Simulation summary

## ordered CuSe₀.₅Te₀.₅ (P6̄m2)
DFT-PBE results
wavenumber of the lowest-lying optical phonon at the Brillouin zone centre (negative if imaginary): 78.32 cm-1

## HfTi₂MoO₈ (Imm2)
MACE-MPA-0 (machine-learned potential) results
wavenumber of the lowest-lying optical phonon at the Brillouin zone centre (negative if imaginary): -84.41 cm-1

## ordered Sr₀.₅Ca₀.₅Pt₅ (P6/mmm)
PET-MAD-S 1.6 (machine-learned potential) results
wavenumber of the lowest-lying optical phonon at the Brillouin zone centre (negative if imaginary): 53.12 cm-1

## CrNbN₂ (P4/mmm)
DFT-PBEsol results
wavenumber of the lowest-lying optical phonon at the Brillouin zone centre (negative if imaginary): 55.15 cm-1

## ordered Cd₀.₅Zn₀.₅Te (P3m1)
PET-OMat-S+D3(BJ) (machine-learned potential) results
wavenumber of the lowest-lying optical phonon at the Brillouin zone centre (negative if imaginary): 29.18 cm-1

## gamma-InSe (R3m), -3% uniaxial strain along [0001]
SevenNet-0+D3(BJ) (machine-learned potential) results
wavenumber of the lowest-lying optical phonon at the Brillouin zone centre (negative if imaginary): 15.69 cm-1

## thallium bismuth sulfide (R3̄m), (0001) in-plane biaxial strain of +1.5%
DFT-PBE results
wavenumber of the lowest-lying optical phonon at the Brillouin zone centre (negative if imaginary): 38.11 cm-1

## Sr₃SnTi₂O₉ (P4/mmm)
rigid-ion Morse (force field) results
wavenumber of the lowest-lying optical phonon at the Brillouin zone centre (negative if imaginary): 95.87 cm-1

## LiIn₃ (Pm3̄m)
DFT-PBEsol results
wavenumber of the lowest-lying optical phonon at the Brillouin zone centre (negative if imaginary): 63.50 cm-1

## In2B2SbAs2P (Pmm2)
PET-OMat-S (machine-learned potential) results
wavenumber of the lowest-lying optical phonon at the Brillouin zone centre (negative if imaginary): 46.20 cm-1

## HfSi₅N₈ (I4̄)
PET-OMat-S (machine-learned potential) results
wavenumber of the lowest-lying optical phonon at the Brillouin zone centre (negative if imaginary): 86.37 cm-1

## CdCl2 (Pnnm)
PW91 results
wavenumber of the lowest-lying optical phonon at the Brillouin zone centre (negative if imaginary): 47.44 cm-1
mean electronic dielectric constant ε_∞: 3.719
polarization-averaged long-wavelength refractive index: 1.929
observed: CdCl2 (R-3m): refractive index 1.714 (at 589 nm, least principal value)